First-principles data

- potassium copper protactinium sulfide (KCuPaS3) [Cmcm, #63]: r2SCAN hole effective mass along a 23 m0
- rhodium silicide (RhSi4) [P3121, #152]: r2SCAN worst-axis ρ_0λ 32.5 ×10⁻¹⁶ Ω m²
- Fe5As [Cmmm]: r2SCAN electric field gradient V_zz at As 1.80 ×10²¹ V/m², As-site field-gradient asymmetry parameter 0.49, As quadrupolar coupling magnitude 13.5 MHz, highest As NQR frequency 7.03 MHz
- Sr-Mg-Al compound SrMg3Al [P21/m, #11]: r2SCAN G 21.3 GPa, tensile modulus 52.7 GPa, Poisson's coefficient ν 0.24, theoretical density 2.28 g/cc, hydrostatic bulk modulus 33.2 GPa, universal anisotropy index (5G_V/G_R + K_V/K_R − 6) 0.73
- calcium tin sulfide (Ca5Sn3S11) [P-1, #2]: r2SCAN with spin–orbit coupling energy separation of the spin-split valence bands 0.00 meV, VB spin-splitting coefficient α 0.00 eV Å, spin-splitting energy ΔE (CB) 0.00 meV, SOC-induced spin-splitting parameter α (conduction band) 0.00 eV Å
- LiGeN [P63mc, #186]: HSE06 calculated E_g 2.2 eV
- gallium hafnium chloride (Ga2HfCl6) [P-31m, #162]: r2SCAN+rVV10 Hf quadrupolar coupling magnitude 210 MHz, highest Hf NQR frequency 45.0 MHz, electric field gradient V_zz at Cl 4.35 ×10²¹ V/m², Cl-site field-gradient asymmetry parameter 0.19, Cl quadrupolar coupling magnitude 8.59 MHz, highest Cl NQR frequency 4.32 MHz
- Mg-Ru-Rh-Sn compound MgRuRhSn [F-43m, #216]: r2SCAN calculated E_g 0.0 eV
- yttrium manganese silicide (YMnSi) [P4/nmm, #129]: r2SCAN imaginary dielectric function ε_2 (interband only) at 0.5 eV 26, imaginary dielectric function ε_2 (interband only) at 0.75 eV 23, imaginary dielectric function ε_2 (interband only) at 1 eV 26, imaginary dielectric function ε_2 (interband only) at 1.25 eV 24, imaginary dielectric function ε_2 (interband only) at 1.5 eV 19, imaginary dielectric function ε_2 (interband only) at 2 eV 20
- Rh3Ga5 [P-1]: r2SCAN G 62.5 GPa, tensile modulus 165 GPa, Poisson's coefficient ν 0.32, theoretical density 9.12 g/cc, hydrostatic bulk modulus 152 GPa, universal anisotropy index (5G_V/G_R + K_V/K_R − 6) 0.39
- lithium magnesium ruthenium hydride (LiMg2RuH7) [P63/mmc, #194]: r2SCAN m_e* 0.79 m0
- palladium tin selenide (PdSnSe4) [P2/m, #10]: r2SCAN+rVV10 4d-projected local density of states at the Fermi level per eV per palladium atom 0.13, 5s-projected local density of states at the Fermi level per eV per tin atom 0.012, 5p-projected local density of states at the Fermi level per eV per tin atom 0.018, 4p-projected local density of states at the Fermi level per eV per selenium atom 0.10
- Ta-Nb-Au compound Ta3NbAu [P-1, #2]: r2SCAN smallest tantalum–tantalum separation d_min 2.76 Å, d_NN(Ta–Nb) 2.80 Å, d_NN(Ta–Au) 2.82 Å
- bismuth vanadium oxide (Bi4V2O11) [P2/c, #13]: r2SCAN energy above the hull (EAH) 28 meV atom⁻¹, atomization energy per atom 4.78 eV per atom, theoretical density 7.54 g/cc, formation energy per atom including spin-orbit coupling -1.741 eV per atom
- rubidium dysprosium cadmium bromide (RbDyCdBr6) [P-31c, #163]: r2SCAN+rVV10 m_e* 0.89 m0
- silver ruthenium fluoride (Ag2RuF6) [P42/mnm, #136]: r2SCAN Ru local moment 1.16 μ_B
- Ac2Ga2S [R-3m]: r2SCAN+rVV10 calculated E_g (with SOC) 0.00 eV
- sodium tantalum telluride (NaTa2Te4) [C2/m, #12]: r2SCAN+rVV10 Ta quadrupolar coupling magnitude 871 MHz, highest Ta NQR frequency 179 MHz
- sodium terbium zirconium selenide (Na2Tb2ZrSe6) [C2/m, #12]: r2SCAN+rVV10 electron m* (∥ b) 0.51 m0, effective electron mass at 4° to the a direction 0.55 m0, electron m* at 4° relative to the a–b plane normal 1.0 m0
- Mg-Ti-Zn compound MgTiZn2 [P4/mmm, #123]: r2SCAN reflectance at 450 nm 53 %, reflectance at 550 nm 55 %, reflectance at 633 nm 51 %, reflectance at 650 nm 51 %
- Sr3ZnIn [Cmcm]: r2SCAN bare Drude plasma energy 2.61 eV, lowest principal unscreened plasma frequency 2.48 eV, lowest bulk plasmon energy 9.27 eV, LSPR quality factor −ε′/ε″ (λ = 633 nm) 0.88, solar-weighted absorptance of an optically thick sample 36 %, luminous transmittance T_lum for a 10 nm thin film 46 %
- Sr-Ag-In-Al compound Sr2Ag4In3Al [P-4m2, #115]: r2SCAN stiffness matrix element C11 69.8 GPa, stiffness matrix element C12 39.8 GPa, stiffness matrix element C13 54.1 GPa, stiffness matrix element C33 77.6 GPa, stiffness matrix element C66 19.4 GPa
- tau-Ni20AlB14: r2SCAN imaginary dielectric function ε_2 (interband only) at 0.5 eV 100, imaginary dielectric function ε_2 (interband only) at 0.75 eV 65, imaginary dielectric function ε_2 (interband only) at 1 eV 42, imaginary dielectric function ε_2 (interband only) at 1.25 eV 27, imaginary dielectric function ε_2 (interband only) at 1.5 eV 21, imaginary dielectric function ε_2 (interband only) at 2 eV 15
- GeTeBr [C2/m]: r2SCAN+rVV10 electron DOS mass m_de 0.52 m0, effective conduction band density of states (300 K) 9.5e+18 cm⁻³, energy separation to the next conduction band 0.67 eV, effective mass of holes 0.38 m0, hole DOS effective mass 2.0 m0, effective DOS N_v (T = 300 K) 6.8e+19 cm⁻³